Computed values

compound & symmetry & case & functional & calculated smallest direct gap [eV] \\
\hline
Ca4Sn2S3O5 & Pm & -0.5% biaxial strain in the (001) plane & PBE0-1/3 & 3.214 \\
Rb2SrZn2S4 & C2/m & - & RS-DDH & 3.939 \\